First-principles data

| compound | symmetry | case | method | remark | result |
|---|---|---|---|---|---|
| hydrogen-covered 2×1 silicon (001) surface | - | band of the wag of GeH2 bonded to two Si (mixed with the twist of GeH2 bonded to two Si; 2 modes per cell) at the reacting site before the step H* + H* → H2(g) (with one atom from each of two neighbouring top atoms that aren't dimerised (GeH-H and GeH-H); each site atom also has an outer H), 2.4 nm² cell | rev-vdW-DF2 | not checked against measurements | out-of-plane IR intensity per cell 0.0 km/mol |
| B-doped wurtzite AlN with B on 16.7% of cation sites | - | (0001) film at -3% biaxial strain, one quasi-random Al40B8N48 cell | DFT (LDA) | not checked against measurements; linear only in small strains | open-circuit longitudinal sound velocity along the c axis 11.12 km s⁻¹ |
| Ir(111)-(2×2) with 0.25 ML of O in fcc sites | - | C atom (in C10H10Co2O4; bonded to O and Co, and to Ir of the surface) of reacted dicobalt hexacarbonyl tert-butylacetylene (split into C10H10Co2O4 (on Ir), CO (on Ir and O) and CO2 (with O from the slab, with no bond to the surface)), coverage 0.98 per nm² | r2SCAN ΔSCF on r2SCAN+rVV10 geometries | its lab check passed, but had no case like this; other products may be lower | binding energy E_b of the carbon 1s level with respect to the Fermi energy after calibration to one experimental line 285.60 eV |
| Ru(0001) (clean surface) | - | reaction acetone → C3H5O* + H* (by C-H scission), 1.01 nm² cell | r2SCAN+rVV10 | - | Bader charge of the reacting Ru atom at the transition state 0.06 e; Bader charge of the reacting C atom at the transition state -0.12 e; Bader charge of the reacting H atom at the transition state -0.03 e |
| gaseous MoOClBr⁻ | - | doublet, anion of: bromochlorooxomolybdenum | ωB97X-D3(BJ) | - | Mo Hirshfeld charge 0.21 e; O Hirshfeld charge -0.42 e; Cl Hirshfeld charge -0.39 e; Br Hirshfeld charge -0.40 e; integrated spin density on the Mo atom (Hirshfeld partitioning) 0.92; integrated spin density on the O atom (Hirshfeld partitioning) -0.03 |
| amorphous HfO2 with 6.7 OH/nm² | - | reaction [C4H4N]* + HfCl4 → Cl* + [C4H4N]HfCl3 at a full inhibitor layer of pyrrole (bound by pyrrole + OH* → C4H4N* + H2O; 3.3 per nm²), 1.19 nm² cell, gas at 10 Pa | transition-state theory on HSE06-D3(BJ)//r2SCAN+rVV10 | not checked against measurements; from a constrained structure, not a true saddle; one patch of a glass that a learned potential made; the products lie above the transition state; with estimated vibrations | Arrhenius activation energy referenced to the adsorbed state at 250 °C 0.51 eV; log10 of the first-order rate constant for reaction of the adsorbed species, in s⁻¹, at 250 °C 8.2; log10 of the reaction probability at 250 °C -0.2 |
| a-InGaZnO (In:Ga:Zn = 1:3:6) | - | Ga atom (bonded to 4 O; 2.80 Å from the defect) at interstitial H (charge -1; as a hydroxyl; nearest metals Zn at 2.4 Å, Zn at 2.4 Å, Zn at 2.6 Å, Ga at 2.7 Å and Ga at 2.8 Å) | HSE06 on r2SCAN geometries | such values missed their lab check; a learned potential made the glass; metals trap two of the electrons, and in HSE06 such forms are almost never as stable as charge +1; includes a lasting rearrangement of the glass | C_Q(⁷¹Ga) 17.5 MHz |
| electron-impact cracking of AlH2I gas to AlH2⁺ + I + 2e⁻ | - | - | r2SCAN-D4//ωB97X-D3(BJ) | not checked against measurements | thermochemical onset at 0 K 10.83 eV |
| *AlH2F → *AlHF + *H over Rh(111) | - | - | r2SCAN+rVV10//rev-vdW-DF2 | this method puts whole depositions too far uphill; a bond is so stretched that an adsorbate may be little more than its pieces; the slab's lower magnetic state isn't used | energy of reaction with all species adsorbed separately -0.03 eV |
| the reaction H2* + F* → HF* + H* on Si-terminated tetragonal MoSi2(112) | - | - | r2SCAN+rVV10//rev-vdW-DF2 | not checked against measurements | energy of reaction with all species adsorbed separately 1.00 eV |
| GeSi3 | P-4m2 | B on Ge's site, an ordered alloy | DFT-r2SCAN | may be far off, from a poor partition | Q_Bader(B), q = -1 -1.50 e |
| InGaZnO4 | P2/m | S on O's site, Ga and Zn ordered in rows, charge +3, spin 1/2, on the O site with 3 In and 1 Zn at a mean 2.12 Å, about C1 symmetry, nucleus: O with 1 Zn at 2.02 Å, 2 In at 2.16 to 2.20 Å and 1 S at 2.27 Å, 2.27 Å from the atom with the most spin | DFT-HSE06 | this charge is never the stable one | local p-channel spin population (PAW-sphere projection) 0.256 electrons |
| reaction of H2O2 with Si2H6 in water to give H2O and SiH3(OSiH3) | - | undissociated molecules at 1 mol/L in pure water, no explicit solvent | r2SCAN-D4/SMD//B3LYP-D4 | checked against only a few measurements | change in Gibbs energy on reaction at 25 °C -489.2 kJ mol⁻¹ |
| dissociation of Al(acac)Cl2* into Al(acac)Cl* and Cl* on Al/Rh-terminated RhAl(110) | - | acac: acetylacetonate | optB88-vdW//rev-vdW-DF2 | the same calculation in rev-vdW-DF2 missed its lab check | forward activation barrier from the adsorbed reactant 0.43 eV; TS energy vs. gas-phase reactant -1.22 eV |
| gaseous La(iBu)Cl2 | - | - | PBE0-D3(BJ) | - | dipole moment 4.77 D; energy of the highest occupied molecular orbital -6.56 eV; calculated HOMO/LUMO gap, ΔE_H-L 4.63 eV; vibrational zero-point energy 316.7 kJ mol⁻¹; standard molar entropy at 298 K 451 J/(mol K); harmonic frequency of the strongest IR band 2558 cm⁻¹ |
| isolated neutral C–Fe atom pair | - | lowest electronic state found, classical scattering by the repulsive part of the potential, by centre-of-mass energy | scalar-relativistic ωB97M-V | not checked against measurements | elastic momentum-transfer cross section Q_m at 100 eV 1.77 Å²; elastic momentum-transfer cross section Q_m at 300 eV 1.06 Å²; elastic momentum-transfer cross section Q_m at 1000 eV 0.491 Å²; elastic momentum-transfer cross section Q_m at 3000 eV 0.201 Å² |
| process CrS3(g) + e⁻ → CrS2(g) + S⁺(g) + 2e⁻ | - | - | r2SCAN-D4//ωB97X-D3(BJ) | not checked against measurements | thermochemical onset at 0 K 13.87 eV |
| amorphous In-Ga-Zn oxide (In:Ga:Zn = 1:4:1) | - | O atom (neighbours Ga at 1.83 Å (which has 4 O), Ga at 1.86 Å (4 O); H at 2.22 Å; 2.22 Å from the defect) at interstitial H (charge 0; as H on metal; nearest metals Zn at 1.7 Å, Ga at 2.1 Å, Ga at 2.6 Å, Ga at 2.7 Å and Ga at 3.1 Å) | HSE06 on r2SCAN geometries | a learned potential made the glass; this form is never the stable one in HSE06 | s-like net spin within the atom's PAW radius 0.004 electrons; l = 1 projected spin population in the atom's PAW augmentation sphere 0.075 electrons |
| gas-phase dissociation HfCl2(OEt)⁻ → HfCl(OEt)⁻ + Cl | - | - | ωB97M-V//ωB97X-D3(BJ) | not checked against measurements | E_diss at 0 K 5.31 eV |
| Zr at the Mo Σ3 (111) symmetric tilt GB with [1-10] tilt axis (bcc) | - | one solute atom per 0.69 nm² | RPBE | only its sign in r2SCAN was checked against measurements | Rice-Wang strengthening energy per solute atom (positive = strengthening, negative = embrittling), solute in its most stable site on either fracture surface -0.46 eV |
| the gas-phase reaction AlH2(CH3CH(CH3)O) → AlH2(CH3CHO) + CH3 | - | - | a collision-limit estimate on PBE0-D3(BJ) with Lindemann falloff | not checked against measurements | decadic logarithm of the maximum rate coefficient in s⁻¹ at 300 °C in 100 Pa of N2 -11.4 |
| outward diffusion of H at the W(110) surface | - | 1.8 H atoms/nm², from its most stable site 2.15 to 4.3 Å deep to that up to 2.15 Å deep | r2SCAN+rVV10 on rescaled rev-vdW-DF2 geometries | - | ZPE-uncorrected overall barrier 0.44 eV |
| SiO2(101) surface (α-cristobalite) bearing 4.9 OH/nm² as single silanols | - | reaction O-SiMe3* + NH2 → O-SiMe2(CH2)* + NH3 (hydrogen abstraction by a radical; following O-H* + SiMe3(NMe2) → O-SiMe3* + HNMe2; the grafted Si is bonded to one O of the surface), 1.63 nm² cell | r2SCAN+rVV10 | - | zero-point correction to E_a from the adsorbed state -0.13 eV; ΔE_ZPE of the TS with respect to the separated reactants -0.02 eV; zero-point vibrational contribution to ΔE_ads in the pre-reaction state 0.10 eV; ΔZPE of reaction (separated reactants → separated products) 0.05 eV |
| O_Se–V_Se complex with the vacancy across the layer in free-standing monolayer 2H-MoSe2 | - | - | dielectric-dependent range-separated hybrid r2SCAN | such values missed their lab check | (0/+1) charge transition level above the VBM 0.22 eV; donor ionization energy (0/+1) 2.22 eV; vacuum-referenced (+1/0) charge transition level -5.77 eV; acceptor ionization energy (-1/0) 1.78 eV; (-1/0) charge transition level below the CBM 0.66 eV; vacuum-referenced (0/-1) charge transition level -4.21 eV |
| substitutional Ru at a top-layer Si site of the Si-terminated PtSi(011) surface | - | axes b < a < c, Ru relaxes off the site | r2SCAN+rVV10 on rescaled rev-vdW-DF2 geometries | the same calculation in rev-vdW-DF2 missed its lab check on pure metals | Ru-for-Si substitution energy vs. solid ruthenium and silicon 2.33 eV; segregation energy E_seg with respect to the same type of site at a depth of 5.1 Å (negative if this site is favoured) -0.31 eV |
| H/Ge(100)-(2×1) at 1 ML coverage (one H on each dimerized Ge) | - | band of the Ge-H stretch of GeH bonded to three Ge (8 modes per cell), 1.3 nm² cell | rev-vdW-DF2 | not checked against measurements | out-of-plane IR intensity per cell 210 km/mol |
| hydroxylated w-ZnO(0001) with a bridging OH coverage of 5.6 nm⁻² | - | Si atom (in C3H9Si; bonded to 3 C, and to O of the surface) of the adsorbed product of the step O-H* + SiMe3(NMe2) → O-SiMe3* + HNMe2, coverage 0.92 per nm² | r2SCAN+rVV10 | the slab has an unscreened polarization field; the product may have lower forms | silicon–carbon bond length 1.88 Å; adsorbate–substrate bond distance d(Si–O) 1.63 Å; height above the topmost non-hydrogen atom of the adsorbate-free surface 1.6 Å |
| atomic I adsorbed on Ni/Si-terminated NiSi(111) precovered with 1.9 (Cp) per nm² | - | 1.54 nm² cell | optB88-vdW//rev-vdW-DF2 | the same calculation in rev-vdW-DF2 missed its lab check on clean surfaces; the clean surface's cell may differ in width | change in E_ads with respect to the pristine surface (positive = less strongly bound) -0.17 eV |
| C-segregated Mo(110)/TiN(001) coincidence interface | - | one solute atom per 0.84 nm², matched at 12:10 surface cells, rotated by 26.2°, TiN strained by -1.9% and -4.1% | DFT-PBEsol | not checked against measurements; an idealized interface, with no sites tried inside the TiN | min E_seg vs. interstitial solute in bulk Mo (E_seg < 0: segregation favored) -2.65 eV |
| wurtzite GaN | P6_3mc | Al–vacancy defect pair (AlGa–VGa), charge -2, spin 1/2, about C1 symmetry, nucleus: N with 4 Ga at 1.94 to 1.96 Å, 2.97 Å from the atom with the most spin | DFT-HSE06 | - | principal component of A(¹⁴N) with the smallest absolute value 2.86 MHz; principal component of A(¹⁴N) with the second-largest magnitude 2.87 MHz; largest-magnitude principal value of the ¹⁴N hyperfine tensor 8.96 MHz; core-polarization correction to the ¹⁴N Fermi-contact hyperfine coupling -1.90 MHz |
| a-InGaZnO (In:Ga:Zn = 1:1:2) | - | Zn atom (bonded to 4 O at 1.93 to 2.03 Å), defect-free, quenched sample 2 | LAK on r2SCAN geometries | such values missed their lab check; a learned potential made the glass | ⁶⁷Zn NQCC (C_Q) 18.5 MHz |
| diamond (C) | - | As in an interstitial position (As_i), charge +1, 2 unpaired electrons, no free-carrier scattering | HSE06 (partly with r2SCAN force constants) + T-matrix and Boltzmann transport | the same calculation in r2SCAN missed its lab check on dopants that give free carriers; leaves out scattering by the defect's spin or reorientation; rough, as it's largely extrapolated to long waves; from a small supercell, whose images affect the defect strongly | κ_L at 300 K with 1 × 10²¹ defects/cm³ 116 W m-1 K-1 |